Simulation summary

Compound; Space group; Theory; High-frequency dielectric constant ε_∞ (r2SCAN)
lead-tin yellow type I (Pb₂SnO₄); P4₂/mbc; r2SCAN; 4.91
stannite-type CuZn₂GaSe₄; -; r2SCAN; 7.64